Calculations on MgO (Pm-3m) with DD-RSH-CAM yield a calculated band gap of 5.68 eV. In the lab, MgO (magnesia, Fm-3m) shows a band gap of 7.8 eV.

With HSE, we obtain for rhombohedral titanium niobium oxide (TiNb3O6) (#148) a calculated band gap of 1.39 eV.

With an optimally tuned hybrid with spin-orbit coupling, we obtain for orthorhombic silver cadmium gallium telluride (AgCdGaTe3) (#20) a calculated band gap of 1.26 eV.

Calculations on Pr2Si2O7 (P21/c) with HSE (remark: 4f levels left out) yield a calculated band gap of 6.89 eV.